Simulation summary

BiInS₂ (P2₁/m, no. 11)
functional: r2SCAN
volume per atom: 27.0 Å3/atom

(130) MgZr₃O surface (Cmcm, no. 63)
functional: r2SCAN
WF: 3.61 eV

NaCu₃Ni₄O₁₂ (Im3̄, no. 204)
functional: r2SCAN
maximum magnetic moment on an individual atom: 0.58 Bohr magnetons
μ_0M_s: 0.13 T
Fermi-level spin polarization magnitude: 74 %
energy change from FM to the most stable non-FM ordering: 27 meV per magnetic atom

AlSiCN (P3m1, no. 156)
functional: r2SCAN
volume per atom: 10.6 Å3/atom

3C-gallium phosphide
functional: G0W0@r2SCAN (with r2SCAN's spin-orbit coupling added)
theoretical G0W0+SOC direct band gap: 2.86 eV
theoretical energy difference between the lowest direct and fundamental quasiparticle gaps (G₀W₀ including spin–orbit coupling): 0.47 eV

HfFe6Ga6 (Immm), (101) surface
functional: r2SCAN
E_surf: 1.80 J/m2

RbInTe (Pnma), (101) surface
functional: r2SCAN
VBM depth below vacuum: 3.33 eV

V₃Rh₅ (Amm2, no. 38)
functional: OFR2
ΔE_f: -0.39 eV atom⁻¹